Formula & Symmetry & Case & Functional & Remark & Result & measured \\
\hline
Si(OEt)4 adsorbed on bare rutile SnO2(110) & - & coverage 0.78 per nm², reacted: split into SiC6H15O3 (on O and Sn) and C2H5O (on Sn), 1 Si-O bond opened & RPBE-D3//r²SCAN+rVV10 & not checked against measurements; depends on the slab's thickness; other products may be lower & reactive adsorption energy from the gas (negative if exothermic) -2.76 eV & - \\
atomic O adsorbed on a free sheet of graphene & - & coverage 0.77 per nm² & r²SCAN+rVV10 & - & deformation energy of the surface 0.86 eV; interaction energy of the deformed adsorbate and surface -2.63 eV; nonlocal dispersion term of the adsorption energy -0.08 eV; zero-point energy change on adsorption 0.10 eV; highest harmonic wavenumber of the adsorbate 1289 cm-1 & - \\
Ta & Im3̄m & (310) facet, stepped surface with (110) terraces, unreconstructed & r²SCAN+rVV10 on rescaled PBEsol geometries & not checked against measurements & work function 3.9 eV & Ta (body-centered cubic, Im-3m): work function 4.12 eV (thermionic) \\
single gas-phase pair of neutral Ag and Hg atoms & - & zero of energy at infinitely separated atoms, lowest electronic state obtained & scalar-relativistic PBE0 & not checked against measurements & interaction energy (0.4 Å apart) 8316.8 eV; interaction energy (0.45 Å apart) 5797.6 eV; interaction energy (0.5 Å apart) 4170.6 eV; interaction energy (0.6 Å apart) 2316.2 eV; interaction energy (0.7 Å apart) 1336.4 eV; interaction energy (0.8 Å apart) 789.9 eV & - \\
aqueous [CeF(H2O)7]³⁺ & - & square antiprismatic, singlet & B3LYP-D4/C-PCM with 12 explicit outer waters & - & mean bond length from Ce to F 2.071 Å; mean bond length from Ce to water 2.462 Å; number of hydrogen bonds donated to the outer waters 12; number of hydrogen bonds accepted from the outer waters 1 & - \\
subsurface F (interstitial) at stepped Mo(321) & - & 3 F adatoms per cell (5.4 nm⁻²), the most weakly bound one moved to its preferred subsurface site no deeper than 2.15 Å while the rest remain adsorbed & rev-vdW-DF2 & - & height of F above the clean surface's top atoms -2.20 Å; distance from F to the nearest Mo 2.05 Å; distance from F to the nearest other F of the layer 4.73 Å; Bader charge of F -0.82 e & - \\
one added water molecule (whole or as two hydroxyls) in amorphous In-Ga oxide (In:Ga = 1:5) & - & at a site beside a void where it rests at charge 0 as two hydroxyls, with O bonded to Ga at 1.96 Å, Ga at 2.25 Å, In at 2.31 Å, and O bonded to Ga at 1.91 Å, Ga at 1.96 Å & HSE06 (relaxed in HSE06) & a learned potential made the glass; not checked against measurements, and a related check on crystals missed; one site in one model & energy as two hydroxyls less that as the whole molecule -0.33 eV & - \\
low-density a-InGaZnO₄ model with ρ = 5.53 g·cm⁻³ & - & Zn atom (bonded to 4 O; 3.16 Å from the defect) at interstitial H (charge -1; as a hydroxyl; nearest metals Zn at 2.5 Å, Zn at 2.5 Å, Zn at 2.7 Å, Zn at 3.2 Å and Zn at 3.6 Å) & DFT (r2SCAN) & not checked against measurements; a learned potential made the glass; it may ionize in a larger cell; metals trap two of the electrons, and in HSE06 such forms are almost never as stable as charge +1; includes a lasting rearrangement of the glass; without the cell's charged background, about 0.2 eV higher per unit of positive charge; with the core hole its sign may differ & initial-state Zn 1s binding-energy shift (relative to its element's mean in the defect-free film) 0.26 eV; initial-state Zn 1s binding-energy shift (relative to the same atom without the defect) 0.02 eV & - \\
V_S near the interface of amorphous Al₂O₃ deposited on monolayer MoS₂ & - & in monolayer MoS₂, 1.5 Å from interface 2, coordinated by 3 Mo & HISS & one site in one model; the same calculation in HSE06 missed its lab check & transition level above valence band of monolayer MoS2 (+1/0) 0.12 eV & - \\
Gd,Nb-codoped polar orthorhombic ZrO₂ (Pca2₁) with 12.5% Gd and 12.5% Nb on the cation sites & - & unstressed, one Zr₂₄Gd₄Nb₄O₆₄ special quasi-random structure, single-domain, long axis labelled 1, positive 3 along the polarization relative to the fluorite parent phase & r²SCAN+rVV10 & not checked against measurements; uncertain, as one strain is very soft & piezoelectric constant d33 -4.7 pm/V; piezoelectric constant d31 -6.0 pm/V; piezoelectric constant d32 -3.5 pm/V; piezoelectric constant d15 -4.5 pm/V; piezoelectric constant d24 11.1 pm/V & - \\
AlRu & Pm3̄m & freestanding 0.78-nm-thick (111)-oriented thin film, 9 atomic layers, Al-terminated on both sides, ordered F adlayer of 6.5 atoms/nm² on the top surface, T = 300 K, transport along [101̄] & DFT (r2SCAN) & not checked against measurements & ballistic conductance per width (Fermi level shifted by -0.2 eV) 5.88 G₀/nm; ballistic conductance per width (Fermi level shifted by -0.1 eV) 5.25 G₀/nm; ballistic conductance per width (Fermi level shifted by +0.1 eV) 5.86 G₀/nm; ballistic conductance per width (Fermi level shifted by +0.2 eV) 5.71 G₀/nm & - \\
ligand substitution [Cu(H₂O)₆]²⁺ + CHO₂⁻ ⇄ [Cu(CHO₂)(H₂O)₅]⁺ + H₂O in aqueous medium & - & ligand, in any protonation state: formate & ωB97M-V/SMD//B3LYP-D4 with no outer waters & this method missed its lab check; the method's mean absolute error on like measurements is 8.1 log units & log10 of the binding constant at 25 °C 8.6; standard Gibbs energy of reaction at 25 °C -49.4 kJ/mol & - \\
amorphous indium-tungsten oxide with a cation ratio of In:W = 5:1 & - & - & DD-PBE0 & a learned potential made the glass; not checked against measurements & electronic dielectric constant 3.88 & - \\
amorphous In-Ga-Zn oxide (In:Ga:Zn = 3:1:1) & - & O atom (bonded to 2 In and 1 Ga; 3.06 Å from the defect) at an O vacancy (charge +2; the missing O was bonded to 3 In; nearest metals In at 2.2 Å, In at 2.2 Å, In at 2.7 Å, In at 3.4 Å and In at 3.6 Å) & HSE06 on r²SCAN geometries & such values missed their lab check; a learned potential made the glass; includes a lasting rearrangement of the glass & quadrupole coupling C_Q of ¹⁷O 5.39 MHz & - \\
t-HfO₂:Be (P42/nmc) with 9.38% Be on the cation sublattice and 4.69% charge-compensating V_O on the O sublattice & - & σ = 0, single SQS configuration, Hf₂₉Be₃O₆₁ & r²SCAN+rVV10 & the tetragonal cell is distorted, and is tetragonal only on average & effective coordination number of Be 3.5; mean bond length of Be 1.605 Å; effective coordination number of Hf 6.4; mean bond length of Hf 2.121 Å; effective coordination number of O 3.0; mean bond length of O 2.053 Å & - \\
the aqueous reaction H3PO4 + Ti(OH)3(OHf(OH)3) → P(O)(OH)2(OHf(OH)3) + Ti(OH)4 & - & undissociated molecules at 1 mol/L in pure water, no explicit solvent & r²SCAN-D4/SMD//B3LYP-D4 & checked against only a few measurements & Gibbs energy of reaction at 25 °C -8.6 kJ/mol & - \\
TS3 (aqueous B–N cleavage by HF₂⁻, B(OH)₂-NHSiH₃ cluster model of SiBN) & - & 3 further explicit waters, etchant at 1 mol/L, associative path; at this point: B-N breaks & ωB97M-V/SMD//B3LYP-D4 & - & B-N Wiberg bond order (bond to the leaving group) 0.22; intrinsic atomic orbital charge on the central B 0.97 e; intrinsic atomic orbital charge on the leaving N -0.96 e & - \\
interstitial O in amorphous In-Ga-Zn oxide (In:Ga:Zn = 1:3:2) & - & at a site where it rests at charge 0 as a peroxide ion, with O bonded to Ga at 1.92 Å, Zn at 2.12 Å, and O bonded to Ga at 1.89 Å, Zn at 2.00 Å & DFT (r2SCAN) & a learned potential made the glass; not checked against measurements, and a related check on crystals missed; the RPA puts such levels lower in energy; one site in one model & transition level below conduction band (0/-2) 0.91 eV & - \\
monoclinic Ga₂O₃ & - & V_Ga-N_O pair, charge +3, spin 1/2, on the Ga site with 4 O at a mean 1.84 Å and the O site with 3 Ga at a mean 1.91 Å, about Cs symmetry, nucleus: Ga with 5 O at 1.89 to 2.04 Å, 3.22 Å from the atom with the most spin & hybrid DFT (HSE06) & the isotropic part lacks core polarization & principal ⁶⁹Ga hyperfine value (smallest in size) 8.75 MHz; principal ⁶⁹Ga hyperfine value (middle in size) 8.91 MHz; principal ⁶⁹Ga hyperfine value (largest in size) 13.4 MHz & - \\
monoclinic (P21/c) ZrO2 with Ba on 3.12% of the cation sites and compensating vacancies on 1.56% of the O sites & - & clamped to the polar phase's (111) plane at +2% biaxial strain, in its own lowest orientation, one quasi-random Zr31BaO63 cell & r²SCAN+rVV10 & - & mean Bader charge of Ba 1.53 e; mean Bader charge of Zr 2.67 e; mean Bader charge of O -1.34 e & - \\
In-Ga-Zn oxide (amorphous, 1:1:4 metal atomic ratio) & - & Zn atom (bonded to 4 O; 3.75 Å from the defect) at interstitial H (charge -1; as H on metal; nearest metals Ga at 1.6 Å, In at 2.2 Å, Zn at 2.5 Å, In at 3.4 Å and Ga at 3.5 Å) & DFT (r2SCAN) & such values missed their lab check; a learned potential made the glass; usually not the lowest form at this charge; includes a lasting rearrangement of the glass; the sign means little, as η is near 1 & quadrupole coupling C_Q of ⁶⁷Zn 15.8 MHz; field-gradient asymmetry η 0.97 & - \\
Ni(CH₃CH(CH₃)NC(CH₃)NC(CH₃)CH₃)* → Ni* + CH₃CH(CH₃)NC(CH₃)NC(CH₃)CH₃* on NiAl(110) (mixed Al/Ni termination) & - & - & r²SCAN+rVV10//rev-vdW-DF2 & this method puts whole depositions too far uphill & reaction energy (each species adsorbed separately) 0.38 eV & - \\
amorphous GaZnO_x (Ga/Zn = 1/2) & - & O atom (bonded to 2 Ga and 1 Zn; 3.50 Å from the defect) at interstitial H (charge -1; as a hydroxyl; nearest metals Zn at 2.4 Å, Ga at 2.4 Å, Zn at 2.4 Å, Zn at 2.7 Å and Zn at 2.7 Å) & LAK on r²SCAN geometries & such values missed their lab check; a learned potential made the glass; metals trap two of the electrons, and in HSE06 such forms are almost never as stable as charge +1 & quadrupole coupling C_Q of ¹⁷O 4.65 MHz & - \\
bare Cu(111) surface & - & band of the bend of CH bonded to two C (mixed with the C-C stretch of CH bonded to two C; bend of CH bonded to two C and Cu; the 4th highest in wavenumber of 8 such; one mode per cell) at the reacting site after the step aniline → NHPh* + H* (aniline dissociates at a bond to H), 0.9 nm² surface cell & rev-vdW-DF2 & not checked against measurements; the product may have lower forms & infrared intensity (per cell, field normal to the surface) 0.1 km/mol & - \\